Calculated properties

When Ti7Ge2N10 in P-3m1 is calculated with r²SCAN, the least plasma energy over polarisations is 0.18 eV, the ratio of the second-greatest to the greatest of the three principal plasma energies is 1, the share of sunlight that a flat surface absorbs is 39 %, the transmittance of daylight through a film 10 nm thick is 79 %, the plasmonic quality −ε1/ε2 at 800 nm is 3.51 and the reflectance at 800 nm is 85 %.